Computed values

PH4Br in P4/nmm, sheet, 3 layers by HSE06+D3 => mean electron mass 0.72 electron masses
YS2 in #2 by MS0 => theoretical band gap 2.6 eV
(11-20)-oriented HgZn3STe3 surface in #156, slab thickness = 6.4 Å by BEEF-vdW (remark: doubtful: it includes the strain energy of another functional's geometry) => surface energy 0.1 J/m²
(10-10)-oriented Ti5In surface in #189, slab thickness = 4.4 Å by r2SCAN => density of states within about 0.2 eV of the Fermi level 2.373 states/eV per atom
Sr4Mg5La in #123 by PET-OMat-S (machine-learned potential) => energy of formation -0.1 eV per atom
Sn2Ge3C in #8, neutral germanium-site vacancy (next to 1 C), 30-site supercell by HSE06 (remark: doubtful: the average over energy may be far from the value at the Fermi level itself, and can even change the other way) => density of states within about 0.4 eV of the Fermi level 0.141 states/eV per atom
(0 0 1)-oriented Ba4In2O surface in #141, slab thickness = 7.6 Å by HSE06 (remark: doubtful: it includes the strain energy of another functional's geometry) => surface energy 0.5 J/m²
Zr3FeN in #63, aluminum replacing iron, 1 in every 6 substituted by PBEsol => density of states within about 0.4 eV of the Fermi level 0.768 states/eV per atom